Computed values

- elpasolite Cs₂LiLaCl₆: SevenNet-0 (machine-learned potential) (remark: without LO-TO splitting) ω_max(Γ) 253 cm^-1
- Mg1 Pb2 Se2 Te1 (P3̄m1), +1.6% [0001] uniaxial strain: LDA (remark: doubtful: the gap is so narrow that the bands may be inverted) orientationally averaged effective hole mass (harmonic average) 0.223 m₀
- Cd1 Mg1 S4 Zn2 (Pm): PBE0 theoretical band gap 3.7 eV
- WN (P63/mmc), +0.75% uniaxial strain along [1-100]: PBE density of states within about 0.2 eV of the Fermi energy 0.324 states/eV per atom, strain energy per atom 0.867 meV atom⁻¹, uniaxial tensile stress (negative in compression) 3.983 GPa
- gamma-CuCl: revTPSS orientationally averaged effective hole mass (harmonic average) 0.825 m₀; vs measured: hole mass 2 m_e
- ordered InCl₀.₅Br₀.₅ (R3̄m): PBE (remark: doubtful) relative permittivity ε_r (electronic contribution, averaged over directions) 6.526, polarization-averaged long-wavelength refractive index 2.554
- cubic SrF2 (Fm-3m), +2% biaxial strain in the (110) plane: LDA strain energy per atom 4.689 meV atom⁻¹, average in-plane stress (σ_xx + σ_yy)/2 (tensile > 0) 2.658 GPa
- Cl1 Fe1 O1 (P2/c), -1.5% [100] uniaxial strain: PBE (remark: doubtful: it includes the strain energy of another functional's geometry) strain energy per atom -0.679 meV atom⁻¹
- MgSnO2 (Imma): PBE+D3(BJ) unit cell dimension a 5.531 Å, unit-cell parameter b 5.578 Å, unit-cell edge length c 8.482 Å, calculated density 4.442 g/cm³, mean nearest-neighbour (NN) spacing 2.057 Å, shortest Mg–X distance (X in the first shell) 2.002 Å
- Cd1 Ni1 Se2 (R3m), (0001) plane strained biaxially by -0.8%: PBE density of states within about 0.2 eV of the Fermi energy 0.836 states/eV per atom, average Fermi velocity 3.141 10⁵ m/s, DOS spin polarization near E_F -29.67 %, highest spin magnetic moment among all atomic sites 0.634 Bohr magnetons, strain energy per atom 0.983 meV atom⁻¹, average in-plane stress (σ_xx + σ_yy)/2 (tensile > 0) -0.571 GPa
- Ni1 Si1 (P6₃/mmc), wurtzite starting geometry: PBE (remark: doubtful: it includes the strain energy of another functional's geometry) ΔE_f 0.0 eV/atom; vs measured: Ni1 Si1 (Pnma): formation enthalpy -89.6 kJ/mol (298 K)
- B1 N2 Sc1 (P4/mmm): LDA density of states within about 0.2 eV of the Fermi energy 0.168 states/eV per atom, average Fermi velocity 4.602 10⁵ m/s, G_H 141.0 GPa, Hill Young's modulus E_H 351.1 GPa, elastic stiffness constant C11 491.8 GPa, elastic stiffness constant C12 56.46 GPa